Calculated properties

[GGA-PBEsol] V-Mo-Cr compound V₄MoCr₃ (#47), neutral point defect Va_{V} (next to 4 Cr and 4 Mo), 32-atom cell: density of states within about 0.4 eV of the Fermi level = 1.018 states/eV per atom
[mBEEF] AcScTeO6 (P312), neutral Sc interstitial, 27-atom cell: net spin moment of the cell = 1 μB, largest spin moment on one atom = 0.206 μB
[SCAN] ordered AlP₀.₅As₀.₅ (#29), (100) face, 10.2 Å film: calculated band gap = 1.68 eV
[HISS] Mg-Sc-Ir compound MgSc₂Ir, thin film exposing the (110) face, about 9 Å thick (on the ordered crystal's own axes), with Co for the outermost Ir: work function = 3.62 eV